First-principles data

1. trigonal BaPb<sub>2</sub>Te<sub>3</sub> [P-3m1], biaxial ε<sub>∥</sub> = +0.5%, (0001) plane: PBEsol onset of strong absorption (10 per μm) 1.758 eV, reflectance at 589 nm 52.40 %, refractive index at 589 nm 5.760, extinction coefficient at 589 nm 1.645, refractive index at 193 nm 1.306, extinction coefficient at 193 nm 1.274
2. SrCaSe4 [P4/nbm]: LDA onset of strong absorption (10 per μm) 1.910 eV, reflectance at 589 nm 38.42 %, refractive index at 589 nm 3.810, extinction coefficient at 589 nm 1.270, refractive index at 193 nm 2.114, extinction coefficient at 193 nm 2.109
3. CsInBiH [P3m1], -2% biaxial strain in the (0001) plane: r²SCAN onset of strong absorption (10 per μm) 1.818 eV, reflectance at 589 nm 29.15 %, refractive index at 589 nm 3.234, extinction coefficient at 589 nm 0.575, refractive index at 193 nm 0.787, extinction coefficient at 193 nm 1.651
4. VInF3 [Pm-3m]: PBEsol onset of strong absorption (10 per μm) 2.577 eV, reflectance at 589 nm 15.71 %, refractive index at 589 nm 2.302, extinction coefficient at 589 nm 0.146, refractive index at 193 nm 1.986, extinction coefficient at 193 nm 0.828
5. monoclinic SnPtS<sub>3</sub>Se [Pm]: HLE16 onset of strong absorption (10 per μm) 1.624 eV, reflectance at 589 nm 41.50 %, refractive index at 589 nm 4.266, extinction coefficient at 589 nm 1.199, refractive index at 193 nm 2.175, extinction coefficient at 193 nm 1.479
6. monoclinic As<sub>4</sub>Se<sub>2</sub>S<sub>3</sub> [C2/c], -1.2% uniaxial deformation along [100]: revPBE0 onset of strong absorption (10 per μm) 2.860 eV, reflectance at 589 nm 26.55 %, refractive index at 589 nm 3.126, refractive index at 193 nm 2.272, extinction coefficient at 193 nm 1.805
7. orthorhombic CuCd<sub>2</sub>GaTe<sub>4</sub> [Pmn2<sub>1</sub>]: evGW@r2SCAN onset of strong absorption (10 per μm) 2.353 eV, reflectance at 589 nm 27.74 %, refractive index at 589 nm 3.193, refractive index at 193 nm 1.794, extinction coefficient at 193 nm 2.244
8. Cu2ZnSiSSe3 [Cm]: HSE06 onset of strong absorption (10 per μm) 2.884 eV, reflectance at 589 nm 24.17 %, refractive index at 589 nm 2.924, extinction coefficient at 589 nm 0.163, refractive index at 193 nm 2.506, extinction coefficient at 193 nm 1.618
9. monoclinic gold trichloride [P2<sub>1</sub>/c]: rev-vdW-DF2 onset of strong absorption (10 per μm) 1.538 eV, reflectance at 589 nm 28.36 %, refractive index at 589 nm 2.244, extinction coefficient at 589 nm 1.416, refractive index at 193 nm 2.005, extinction coefficient at 193 nm 0.272
10. cubic ordered Mg<sub>0.75</sub>Cd<sub>0.25</sub>S [P-43m]: HSE06 onset of strong absorption (10 per μm) 4.756 eV, reflectance at 589 nm 12.66 %, refractive index at 589 nm 2.104, extinction coefficient at 589 nm 0.000, refractive index at 193 nm 2.615, extinction coefficient at 193 nm 0.856
11. orthorhombic ordered Cd<sub>0.25</sub>Mg<sub>0.75</sub>Se [Pmm2]: HSE06 onset of strong absorption (10 per μm) 4.106 eV, reflectance at 589 nm 14.51 %, refractive index at 589 nm 2.231, extinction coefficient at 589 nm 0.000, refractive index at 193 nm 2.609, extinction coefficient at 193 nm 1.692
12. CuCd2GaS4 [Pmn21], on the lattice of CuCd2GaSe4: GW (G0W0 from r2SCAN) onset of strong absorption (10 per μm) 2.649 eV, reflectance at 589 nm 20.73 %, refractive index at 589 nm 2.646, refractive index at 193 nm 2.033, extinction coefficient at 193 nm 1.293
13. Sn5Ge3O8 [I4mm]: revPBE0 onset of strong absorption (10 per μm) 3.550 eV, reflectance at 589 nm 20.05 %, refractive index at 589 nm 2.622, extinction coefficient at 589 nm 0.014, refractive index at 193 nm 2.144, extinction coefficient at 193 nm 2.043
14. rhombohedral LuSc<sub>3</sub>O<sub>6</sub> [R-3]: PBEsol onset of strong absorption (10 per μm) 4.412 eV, reflectance at 589 nm 14.56 %, refractive index at 589 nm 2.234, extinction coefficient at 589 nm 0.000, refractive index at 193 nm 2.311, extinction coefficient at 193 nm 0.944
15. tetragonal Pb<sub>4</sub>GeS<sub>5</sub> [I4], biaxial ε<sub>∥</sub> = -1.6%, (001) plane: HSE06 onset of strong absorption (10 per μm) 1.820 eV, reflectance at 589 nm 42.38 %, refractive index at 589 nm 4.576, extinction coefficient at 589 nm 0.822, refractive index at 193 nm 1.061, extinction coefficient at 193 nm 1.946
16. monoclinic MgGa<sub>2</sub>HfN<sub>4</sub> [P2/m]: PBEsol onset of strong absorption (10 per μm) 3.099 eV, reflectance at 589 nm 26.98 %, refractive index at 589 nm 3.160, extinction coefficient at 589 nm 0.065, refractive index at 193 nm 2.538, extinction coefficient at 193 nm 1.742